Computed values

1. WFe2Pt9 (P4/mmm): r2SCAN nearest-neighbour Fe–Pt distance 2.69 angstrom, smallest platinum–platinum separation d_min 2.75 angstrom, nearest-neighbour W–Pt distance 2.75 angstrom
2. VCo5Ga2 (I4/mmm, tetragonal): r2SCAN reflectance at a wavelength of 450 nm 62 %, reflectance at a wavelength of 550 nm 56 %, reflectance at a wavelength of 633 nm 57 %, reflectance at a wavelength of 650 nm 57 %
3. Na2RaP2 (I4/mmm, tetragonal): r2SCAN+rVV10 shifted to the HSE06 gap n_⊥c (λ = 589 nm) 2.78, n_c(589 nm) 3.03
4. AgBiCuF6 (C2/c, monoclinic): r2SCAN effective mass of electrons 19.00 m₀
5. ZrPtAuZn (F-43m, cubic): r2SCAN g(E_F) 0.50 per eV per atom
6. Hf5Rh4Cu (P4/mmm): r2SCAN g(E_F) 0.77 per eV per atom
7. Fr2GaAlSe4 (C2): r2SCAN+rVV10 mean Fr Bader volume 44.1 Å^3, mean Ga Bader volume 14.0 Å^3, mean Al Bader volume 6.0 Å^3, mean Se Bader volume 41.7 Å^3
8. NaCaFe2Cl8 (P-1, triclinic): HSE06 calculated bandgap energy 0.16 eV
9. SmCu2Sn2 (P4/nmm, tetragonal): r2SCAN unscreened intraband plasma energy 4.70 eV, lowest unscreened intraband plasma energy over electric-field directions 3.86 eV, lowest plasmon excitation energy 13.44 eV, solar absorptance of an opaque sample 41 %, fraction of daylight transmitted by a 10-nm-thick film 21 %, spectral width of the indefinite-permittivity range 0.00 eV
10. ordered ScSI0.5Cl0.5 (Pmm2, orthorhombic): HSE06 calculated direct gap E_g^dir 2.67 eV, calculated E_g (with SOC) 2.48 eV, calculated min. direct gap (incl. SOC) 2.56 eV
11. Sr7Mn4O13 (P21/c, monoclinic): r2SCAN+U shifted to the HSE06 gap long-wavelength index of refraction 2.00, electronic dielectric constant 3.99, n at 589 nm 2.05, optical anisotropy Δn in the long-wavelength limit 0.102, Δn(589 nm) 0.109, ν_d 23
12. Y2Cu7 (R-3m): r2SCAN interband part of Im ε(ω) at a photon energy of 3 eV 8.1, interband part of Im ε(ω) at a photon energy of 5 eV 6.8